Computed values

NiPd3Au3Al (C2/c) by SG4 (remark: doubtful) -> DOS near E<sub>F</sub> (about ±0.4 eV) 0.564 states/eV per atom
C3Cl6 (P-1) by rVV10 (remark: doubtful) -> directional harmonic mean hole mass ⟨1/m<sub>h</sub>*⟩⁻¹ 3.853 m0
In2SnF6 (C2/m) by OFR2 -> theoretical band gap 1.9 eV
Be<sub>4</sub>CsAs<sub>3</sub> (P4/mmm), -1.5% strain applied along the [001] axis by HSE06 -> mean lateral strain ε<sub>lat</sub> 0.236 %
Mn2Ir5Rh5 (Pmmm), +3% shear strain between [010] and [100] by MACE-MPA-0 (machine-learned potential) -> energy relative to the unstrained structure 7.531 meV/atom, shear stress τ 5.693 GPa
FeV<sub>2</sub> (P-3m1) by SevenNet-l3i5 (machine-learned potential) -> Hill shear modulus 55.52 GPa, E<sub>VRH</sub> 147.5 GPa, elastic constant C<sub>11</sub> 265.6 GPa, elastic constant C<sub>12</sub> 149.7 GPa, elastic constant C<sub>13</sub> 79.18 GPa, elastic constant C<sub>33</sub> 186.0 GPa
ZnSnTe<sub>2</sub> (P3m1) by rev-vdW-DF2 -> Hill shear modulus 11.39 GPa, E<sub>VRH</sub> 29.35 GPa, elastic constant C<sub>11</sub> 55.00 GPa, elastic constant C<sub>12</sub> 22.62 GPa, elastic constant C<sub>13</sub> 10.96 GPa, elastic constant C<sub>33</sub> 26.87 GPa
Cd<sub>3</sub>Ru<sub>2</sub>Y (P6/mmm), P = 5 GPa by r²SCAN -> a-axis length 5.382 Å, c 4.571 Å, density 9.099 g/cm^3, average nearest-neighbor distance 2.784 Å, shortest Y–X distance (X in the first shell) 3.107 Å, maximum first-shell bond length around yttrium 3.107 Å